DFT results

- rhombohedral Cu2Pt2Ge in R-3m: DFT-r2SCAN shear elastic modulus 55.5 GPa, Young's modulus E 152 GPa, negative ratio of transverse to axial strain 0.37, mass per unit volume 14.3 g/cm³, modulus of hydrostatic compression 189 GPa, universal anisotropy index (5G_V/GR + KV/KR − 6) 1.7
- ZrNbO4F in P2221: DFT-r2SCAN Zr-site Vzz -9.81 ×10²¹ V/m², Zr quadrupolar asymmetry parameter ηQ 0.55, abs(CQ) for Zr 41.8 MHz, highest Zr NQR frequency 11.9 MHz, Nb-site Vzz -7.30 ×10²¹ V/m², Nb quadrupolar asymmetry parameter ηQ 0.26
- tetragonal CuPt2Rh in I4/mmm: DFT-r2SCAN mean atomic volume 14.0 Å³ per atom
- tetragonal Zn4Pt5Hf in P4/mmm: DFT-r2SCAN number of 5d electrons per hafnium atom in filled states 3.0, centroid of the occupied Hf 5d PDOS (EF = 0) -3.39 eV, number of 5d electrons per platinum atom in filled states 9.2, centroid of the occupied Pt 5d PDOS (EF = 0) -3.66 eV, number of 3d electrons per zinc atom in filled states 10, centroid of the occupied Zn 3d PDOS (EF = 0) -7.57 eV
- monoclinic YLaRb2Te4 in P2/m: r2SCAN shifted to the HSE06 gap with spin–orbit coupling theoretical offset of the absorption onset above the band gap 0.66 eV, direct absorption onset at α = 10 μm⁻¹ 2.70 eV, α_dir(589 nm) 0.014 per μm, maximum theoretical PV efficiency for a 0.5-micrometer-thick absorber (direct absorption only) 9.6 %
- orthorhombic U2CaO6 in Immm: r2SCAN+U effective mass of electrons 2.00 m_e
- monoclinic AgLi2Na3Cl6 in C2/m: DFT-r2SCAN dNN(Li–Cl) 2.62 Å, dNN(Na–Cl) 2.71 Å, dNN(Ag–Cl) 2.75 Å
- TiPdPtGa in I-4m2: DFT-r2SCAN ΔHf -0.79 eV per atom
- Rb3NaPbO4 in P21/c: DFT-r2SCAN ΔHf -1.39 eV per atom
- tetragonal Ru4Ta3Mg in I4/mmm: DFT-r2SCAN interband part of Im ε(ω) at a photon energy of 3 eV 26, interband part of Im ε(ω) at a photon energy of 5 eV 15
- cubic Zn6PtNiSr2 in Fm-3m: DFT-r2SCAN free-carrier plasma frequency 3.60 eV, Fermi velocity vF (rms) 5.86 ×10⁵ m/s, ρ·λ 24.2 ×10⁻¹⁶ Ω m²
- cubic SnInCo in F-43m: DFT-r2SCAN ΔHf 0.08 eV per atom
- orthorhombic PtAg3F8 in C222: DFT-r2SCAN theoretical band gap with SOC 0.00 eV
- trigonal TaTi3C2As2 in P3m1: DFT-r2SCAN ε′(633 nm) 3.4, ε2 at 633 nm 17
- tetragonal Cu2SrF8 in I422: DFT-r2SCAN bandgap pressure coefficient αP -2.3 meV/GPa, theoretical V(dE_g/dV) 0.07 eV, theoretical change in the smallest direct energy gap per unit volumetric strain -0.09 eV, modulus of hydrostatic compression 31.4 GPa
- orthorhombic Ga2AuMgBa in Imm2: DFT-r2SCAN N(EF) 0.45 per eV per atom
- monoclinic Nb3HfSc2N6 in C2/m: DFT-r2SCAN DOS(EF) (with SOC) 0.30 per eV per atom, E_coh with spin-orbit coupling 6.84 eV per atom
- tetragonal NH4AgWS4 in I-4: r2SCAN+rVV10 mass per unit volume 3.98 g/cm³
- monoclinic Cu3Se4 in C2/m: DFT-r2SCAN hyperbolic window width 0.00 eV, average imaginary part of the interband relative permittivity (800–2500 nm) 28
- orthorhombic AlBa2LiGe2 in Ibam: DFT-r2SCAN Ge-site Vzz -4.31 ×10²¹ V/m², Ge quadrupolar asymmetry parameter ηQ 0.75, abs(CQ) for Ge 20.4 MHz, highest Ge NQR frequency 3.25 MHz
- tetragonal CoFeZrSi2 in I-4m2: DFT-r2SCAN (remark: metallic, and in good metals electrons carry most of the heat) Pugh ratio (K/G) 1.67, longitudinal wave velocity 7.41 km/s, shear sound velocity 4.28 km/s, average acoustic velocity 4.75 km/s, T_Debye 595 K, minimum lattice thermal conductivity 1.6 W/(m K)
- monoclinic SnSr2I6 in C2/m: r2SCAN+rVV10 shifted to the HSE06 gap RI (long-wavelength limit) 2.11, electronic contribution to the dielectric constant 4.46, refractive index at a wavelength of 589 nm 2.23, static electronic birefringence 0.051, birefringence (λ = 589 nm) 0.065, Abbe number (νd) 12
- monoclinic Ga2La4P in C2/m: DFT-r2SCAN mean atomic volume 30.2 Å³ per atom
- monoclinic VTaTe3 in C2/m: r2SCAN+rVV10 5d-projected local density of states at the Fermi level per eV per tantalum atom 0.14, 3d-projected local density of states at the Fermi level per eV per vanadium atom 0.32, 5s-projected local density of states at the Fermi level per eV per tellurium atom 0.003, 5p-projected local density of states at the Fermi level per eV per tellurium atom 0.047